First-principles data

[HSE] Cd2SSe in I-42d, #122, neutral Se antisite on the S site (Se_S), 40-atom supercell: mean outward shift of the defect site's first shell of neighbours = 0.087 Å, largest shift of a host atom = 0.087 Å
[r²SCAN] CaCuO2 in Cmmm, neutral Cu vacancy (4-fold site), 32-atom cell: mean outward shift of the defect site's first shell of neighbours = 0.692 Å, largest shift of a host atom = 0.732 Å
[r²SCAN] RhTiP in P31m, #157, neutral Ti vacancy defect (Vac_Ti), 27-atom supercell: mean outward shift of the defect site's first shell of neighbours = -0.007 Å, largest shift of a host atom = 0.100 Å
[r²SCAN] CdZn3Sn2O8 in R-3m, neutral O vacancy (next to 1 Cd, 1 Sn and 2 Zn), 28-atom cell: mean outward shift of the defect site's first shell of neighbours = 0.005 Å, largest shift of a host atom = 0.208 Å